{"formula": "dehydrated a-SiO2 (strained, exposed Si sites, 1.4 free OH nm⁻²)", "case": "Si atom (bonded to 3 O and C) of intact adsorbed (3-aminopropyl)triethoxysilane, adsorbed at an areal density of 0.69/nm²", "xc": "PBEsol ΔSCF on r2SCAN+rVV10 geometries", "remark": "its lab check passed, but had no case like this; one small patch, and a learned potential made the glass; the surface is metastable, as it has a lower form", "core-level Si 2p3/2 binding energy (from the vacuum level of the adsorbate-free surface, calibrated to one measured line) [eV]": 107.62, "core-level Si 2p3/2 binding-energy shift (relative to the substrate's own line) [eV]": -0.95}
{"formula": "clean p(2×2)-reconstructed Si0.5Ge0.5(100) surface with asymmetric dimers", "case": "surface Si atom (bonded to 2 Si and Ge, and to Cl of the adsorbate; 0.7 Å below the adsorbate-free surface's top heavy atom) beside intact adsorbed ZrCl4, adsorbed at an areal density of 0.82/nm²", "xc": "r2SCAN ΔSCF on r2SCAN+rVV10 geometries", "remark": "its lab check passed, but had no case like this; one random arrangement of the alloy", "core-level Si 2p3/2 binding energy (from the vacuum level of the adsorbate-free surface, calibrated to one measured line) [eV]": 104.88, "core-level Si 2p3/2 binding-energy shift (relative to the substrate's own line) [eV]": 0.67, "initial-state part of the Si 2p3/2 shift (relative to the substrate's own line) [eV]": 0.56, "final-state (screening) part of the Si 2p3/2 shift (relative to the substrate's own line) [eV]": 0.11}
{"formula": "β-Si3N4(10-10) (4.5 NH2/nm², 4.5 NH/nm²)", "case": "surface Si atom (bonded to 3 N, and to O of the adsorbate; 1.8 Å below the adsorbate-free surface's top heavy atom) beside the adsorbed product of the step NH2* + HCOOH → O2CH* + NH3, adsorbed at an areal density of 0.76/nm²", "xc": "PBEsol ΔSCF on r2SCAN+rVV10 geometries", "remark": "its lab check passed, but had no case like this; the product may have lower forms", "core-level Si 2p3/2 binding energy (from the vacuum level of the adsorbate-free surface, calibrated to one measured line) [eV]": 106.12, "core-level Si 2p3/2 binding-energy shift (relative to the substrate's own line) [eV]": 0.66}
{"formula": "clean NiSi(010) (Pnma setting, b the shortest axis)", "case": "Si atom (bonded to 2 H, and to 2 Ni and Si of the surface) of intact adsorbed SiH2, adsorbed at an areal density of 0.89/nm²", "xc": "r2SCAN ΔSCF on r2SCAN+rVV10 geometries", "remark": "its lab check passed, but had no case like this; the thin slab distorts; the surface is metastable, as it has a lower form; at best metastable, as a reacted form is lower; a bond of the surface opens", "core-level Si 2p3/2 binding energy (from the Fermi level, calibrated to one measured line) [eV]": 99.28, "core-level Si 2p3/2 binding-energy shift (relative to the substrate's own line) [eV]": -0.28, "initial-state part of the Si 2p3/2 shift (relative to the substrate's own line) [eV]": -0.57, "final-state (screening) part of the Si 2p3/2 shift (relative to the substrate's own line) [eV]": 0.29}
{"formula": "clean Si(100)-p(2×2) with buckled dimers", "case": "surface Si atom (bonded to 3 Si, and to N of the adsorbate; 0.3 Å below the adsorbate-free surface's top heavy atom; one of 2 alike) beside intact adsorbed SiH2(NEt2)2, adsorbed at an areal density of 0.42/nm²", "xc": "PBEsol ΔSCF on r2SCAN+rVV10 geometries", "remark": "its lab check passed, but had no case like this; partly dissociated, with a bond stretched by over 18%; at best metastable, as a reacted form is lower", "core-level Si 2p3/2 binding energy (from the vacuum level of the adsorbate-free surface, calibrated to one measured line) [eV]": 104.77, "core-level Si 2p3/2 binding-energy shift (relative to the substrate's own line) [eV]": 0.43}
{"formula": "clean Cu(111)", "case": "Si atom (in SiH; bonded to H, and to 4 Cu of the surface) of the adsorbed product of the step SiH2* → SiH* + H* (earlier: SiH4 dissociates at its bond to H, then the fragment gives H to the face), adsorbed at an areal density of 1.14/nm²", "xc": "r2SCAN ΔSCF on r2SCAN+rVV10 geometries", "remark": "its lab check passed, but had no case like this; the product may have lower forms", "core-level Si 2p3/2 binding energy (from the Fermi level, calibrated to one measured line) [eV]": 98.85}
{"formula": "bare wurtzite ZnO(10-10)", "case": "Si atom (in Cl3Si; bonded to 3 Cl, and to Zn of the surface) of the adsorbed product of the step SiCl3* → SiCl2* + Cl* (earlier: Si2Cl6 dissociates at its bond to SiCl3; SiCl3 = trichlorosilyl), coverage 0.75 per nm²", "xc": "r2SCAN ΔSCF on r2SCAN+rVV10 geometries", "remark": "its lab check passed, but had no case like this; the product may have lower forms", "core-level Si 2p3/2 binding energy (from the vacuum level of the adsorbate-free surface, calibrated to one measured line) [eV]": 107.07}
{"formula": "bare monoclinic HfO2(-111)", "case": "Si atom (bonded to 2 H and N, and to O of the surface) of intact adsorbed trisilylamine, coverage 0.76 per nm²", "xc": "HSE06 ΔSCF on r2SCAN+rVV10 geometries", "remark": "its lab check passed, but had no case like this; at best metastable, as a reacted form is lower", "core-level Si 2p3/2 binding energy (from the vacuum level of the adsorbate-free surface, calibrated to one measured line) [eV]": 106.17}